First-principles data

At the rev-vdW-DF2 level, monoclinic Ta₂W₂Se₇Te (#6) shows a density of states within about 0.4 eV of the Fermi energy of 0.489 states/eV per atom. At the PBEsol+DMFT level, La6Mn2InGaS14 (P3) (remark: not the ground state) shows a long-time d-shell moment in the paramagnet (maximum over sites) of 4.709 Bohr magnetons and a highest instantaneous on-site magnetic moment of the d electrons of 4.740 Bohr magnetons. At the optPBE-vdW level, a neutral Ge vacancy in Au4ZnGe (Fddd) (36-atom cell, from the pure elements) (remark: doubtful: it includes the strain energy of another functional's geometry) shows a formation energy of -0.3 eV. At the DFT (PBEsol) level, the point defect Zn_Ga in rhombohedral GaAl₄As₂Sb₃ (#160) (25% Zn-doped) (remark: doubtful: the moment doesn't fit the electron count, so bands are partly filled on this k-mesh) shows a M_tot per cell of 0.513 Bohr magnetons and a largest local spin magnetic moment μ_spin of 0.044 Bohr magnetons.